[r2SCAN with HSE06 band edges] zinc-blende CdS (F-43m, cubic), Ru interstitial (Ru_i), μi = μi(pure element) for every species (remark: a lower state may be missing; not checked against measurements): formation energy with Fermi level in mid gap = 2.96 eV, most stable charge with Fermi level in mid gap = 1 e
[HSE06] B-Ta2O5, Al replacing Ta (Al_Ta), μi = μi(pure element) for every species (remark: a hybrid suits this metal reservoir poorly; not checked against measurements): formation energy with Fermi level in mid gap = 2.94 eV, most stable charge with Fermi level in mid gap = -2 e, formation energy with Fermi level at valence band top (charge 0) = 5.26 eV, formation energy with Fermi level at valence band top (charge -1) = 6.45 eV, formation energy with Fermi level at valence band top (charge -2) = 7.70 eV
[r2SCAN with HSE06 band edges] ScAl7N8 (Cm, monoclinic), Cr replacing Al (Cr_Al), alloy with ordered site occupancy, 2a crystallographic site with 4 adjacent nitrogen atoms, 1.91 Å away on average, μi set to the energy per atom of each pure element (remark: not checked against measurements): formation energy with Fermi level in mid gap = 2.84 eV, most stable charge with Fermi level in mid gap = 1 e
[r2SCAN with HSE06 band edges] B-Nb2O5 (C2/c, monoclinic), Y replacing Nb (Y_Nb), μi = μi(pure element) for every species (remark: not checked against measurements): formation energy with Fermi level in mid gap = 0.96 eV, most stable charge with Fermi level in mid gap = -2 e
[rev-vdW-DF2 with HSE06 band edges] Ta3N5 (Cmcm), interstitial Cu, with the pure elements as reservoirs (remark: a lower state may be missing; not checked against measurements): formation energy with Fermi level in mid gap = 0.31 eV, most stable charge with Fermi level in mid gap = 1 e
[rev-vdW-DF2 with HSE06 band edges] LiNbO3-type LiTaO3, Sb replacing Ta (Sb_Ta), μi = μi(pure element) for every species (remark: not checked against measurements): formation energy with Fermi level in mid gap = 5.54 eV, most stable charge with Fermi level in mid gap = 0.00 e
[r2SCAN with HSE06 band edges] bixbyite In2O3, Y replacing In (Y_In), 24d site, coordinated by 6 O at 2.19 Å on average, elemental reservoirs (remark: not checked against measurements): formation energy with Fermi level in mid gap = -4.73 eV, most stable charge with Fermi level in mid gap = 0.00 e
[r2SCAN with HSE06 band edges] 3C-SiC (F-43m), Se on C's site, with the pure elements as reservoirs (remark: not converged with the cell's size; not checked against measurements): formation energy with Fermi level in mid gap = 2.43 eV, most stable charge with Fermi level in mid gap = 2 e
[r2SCAN with HSE06 band edges] α-BeO, C replacing Be (C_Be), μi = μi(pure element) for every species (remark: not checked against measurements): formation energy with Fermi level in mid gap = 9.91 eV, most stable charge with Fermi level in mid gap = 2 e
[r2SCAN with HSE06 band edges] rutile GeO2 (P42/mnm), interstitial N, with the pure elements as reservoirs (remark: a lower state may be missing; not checked against measurements): formation energy with Fermi level in mid gap = 6.42 eV, most stable charge with Fermi level in mid gap = 0.00 e
[r2SCAN+rVV10 with HSE06 band edges] 2H-WSe2 (P6_3/mmc, hexagonal), I replacing Se (I_Se), μi = μi(pure element) for every species (remark: not checked against measurements): formation energy with Fermi level in mid gap = 2.04 eV, most stable charge with Fermi level in mid gap = 1 e
[rev-vdW-DF2 with HSE06 band edges] α-GaN, Ba replacing Ga (Ba_Ga), μi = μi(pure element) for every species (remark: not converged with the cell's size; not checked against measurements): formation energy with Fermi level in mid gap = 3.97 eV, most stable charge with Fermi level in mid gap = -1 e
[rev-vdW-DF2 with HSE06 band edges] C-type La2O3, H interstitial (H_i), μi = μi(pure element) for every species (remark: a lower state may be missing; not checked against measurements): formation energy with Fermi level in mid gap = -0.01 eV, most stable charge with Fermi level in mid gap = 1 e
[rev-vdW-DF2 with HSE06 band edges] trigonal Te (P3121), I on Te's site, with the pure elements as reservoirs (remark: an unsure finite-size correction; not checked against measurements): formation energy with Fermi level in mid gap = 0.24 eV, most stable charge with Fermi level in mid gap = 1 e
[rev-vdW-DF2 with HSE06 band edges] sphalerite (ZnS), Sb replacing S (Sb_S), μi = μi(pure element) for every species (remark: not checked against measurements): formation energy with Fermi level in mid gap = 3.42 eV, most stable charge with Fermi level in mid gap = -1 e
[r2SCAN with HSE06 band edges] C (Fd-3m, cubic), substitutional Hf atom (Hf_C), μi = μi(pure element) for every species (remark: not converged with the cell's size; not checked against measurements): formation energy with Fermi level in mid gap = 13.15 eV, most stable charge with Fermi level in mid gap = 0.00 e
[r2SCAN+rVV10 with HSE06 band edges] In3AlAs4 (P-43m), Si on In's site, an ordered alloy, with the pure elements as reservoirs (remark: not checked against measurements): formation energy with Fermi level in mid gap = 0.68 eV, most stable charge with Fermi level in mid gap = 1 e
[HSE06] monoclinic HfO2 (P2_1/c, monoclinic), Zr replacing Hf (Zr_Hf), μi = μi(pure element) for every species (remark: a hybrid suits this metal reservoir poorly; not checked against measurements): formation energy with Fermi level in mid gap = 0.12 eV, most stable charge with Fermi level in mid gap = 0.00 e, formation energy with Fermi level at valence band top (charge 0) = 0.12 eV, formation energy with Fermi level at valence band top (charge -1) = 5.68 eV
[r2SCAN+rVV10 with HSE06 band edges] 1T-HfS2 (P-3m1, trigonal), Sn replacing Hf (Sn_Hf), μi = μi(pure element) for every species (remark: not checked against measurements): formation energy with Fermi level in mid gap = 4.36 eV, most stable charge with Fermi level in mid gap = 0.00 e
[rev-vdW-DF2 with HSE06 band edges] alpha-Al2O3, Ta replacing Al (Ta_Al), μi = μi(pure element) for every species (remark: not checked against measurements): formation energy with Fermi level in mid gap = 3.71 eV, most stable charge with Fermi level in mid gap = 2 e
[rev-vdW-DF2 with HSE06 band edges] zircon (ZrSiO4), F replacing O (F_O), μi = μi(pure element) for every species (remark: not checked against measurements): formation energy with Fermi level in mid gap = 0.18 eV, most stable charge with Fermi level in mid gap = 1 e
[rev-vdW-DF2 with HSE06 band edges] cuprite (Cu2O), Ni replacing Cu (Ni_Cu), μi = μi(pure element) for every species (remark: not checked against measurements): formation energy with Fermi level in mid gap = 0.52 eV, most stable charge with Fermi level in mid gap = 0.00 e
[HSE06] rutile SnO2, Re on Sn's site, with the pure elements as reservoirs (remark: a hybrid suits this metal reservoir poorly; not checked against measurements): formation energy with Fermi level in mid gap = -0.25 eV, most stable charge with Fermi level in mid gap = 2 e, formation energy with Fermi level at valence band top (charge +3) = -3.44 eV, formation energy with Fermi level at valence band top (charge +2) = -3.12 eV, formation energy with Fermi level at valence band top (charge +1) = -1.35 eV, formation energy with Fermi level at valence band top (charge 0) = 1.12 eV
[rev-vdW-DF2 with HSE06 band edges] β-Ga2O3 (C2/m), Ir on Ga's site, on the 4i site with 6 O neighbours at a mean 2.00 Å, with the pure elements as reservoirs (remark: not checked against measurements): formation energy with Fermi level in mid gap = 3.46 eV, most stable charge with Fermi level in mid gap = 1 e
[r2SCAN with HSE06 band edges] α-Si3N4, Rh replacing Si (Rh_Si), Wyckoff position 6c, 4-fold coordinated by N, mean distance 1.74 Å, elemental reservoirs (remark: not checked against measurements): formation energy with Fermi level in mid gap = 6.71 eV, most stable charge with Fermi level in mid gap = -1 e
[rev-vdW-DF2 with HSE06 band edges] rhombohedral BaTiO3, B replacing Ti (B_Ti), μi = μi(pure element) for every species (remark: not checked against measurements): formation energy with Fermi level in mid gap = 4.41 eV, most stable charge with Fermi level in mid gap = -1 e
[r2SCAN with HSE06 band edges] cubic SrTiO3, Ta interstitial (Ta_i), μi = μi(pure element) for every species (remark: a lower state may be missing; an unsure finite-size correction; not checked against measurements): formation energy with Fermi level in mid gap = -1.52 eV, most stable charge with Fermi level in mid gap = 5 e
[HSE06] anatase TiO2, H interstitial (H_i), μi = μi(pure element) for every species (remark: not checked against measurements): formation energy with Fermi level in mid gap = -1.44 eV, most stable charge with Fermi level in mid gap = 1 e, formation energy with Fermi level at valence band top (charge +1) = -3.28 eV
[rev-vdW-DF2 with HSE06 band edges] HfZrO4 (P-1), Sb on Hf's site, an ordered alloy, with the pure elements as reservoirs (remark: not checked against measurements): formation energy with Fermi level in mid gap = 7.37 eV, most stable charge with Fermi level in mid gap = 1 e
[r2SCAN with HSE06 band edges] alpha-quartz SiO2 (P3_221, trigonal), P replacing O (P_O), μi = μi(pure element) for every species (remark: not converged with the cell's size; not checked against measurements): formation energy with Fermi level in mid gap = 6.83 eV, most stable charge with Fermi level in mid gap = 0.00 e
[HSE06] BiSbTe3 (P2/m, monoclinic), Hf replacing Bi (Hf_Bi), ordered compound, μi set to the pure elements (remark: an unsure finite-size correction; a hybrid suits this metal reservoir poorly; not checked against measurements): formation energy with Fermi level in mid gap = -1.87 eV, most stable charge with Fermi level in mid gap = 1 e, formation energy with Fermi level at valence band top (charge +1) = -2.18 eV
[HSE06] ferroelectric LiNbO3 (R3c, rhombohedral), Ti replacing Li (Ti_Li), μi = μi(pure element) for every species (remark: a hybrid suits this metal reservoir poorly; not checked against measurements): formation energy with Fermi level in mid gap = -4.54 eV, most stable charge with Fermi level in mid gap = 3 e, formation energy with Fermi level at valence band top (charge +3) = -12.38 eV, formation energy with Fermi level at valence band top (charge +2) = -8.64 eV, formation energy with Fermi level at valence band top (charge +1) = -4.07 eV, formation energy with Fermi level at valence band top (charge 0) = 0.60 eV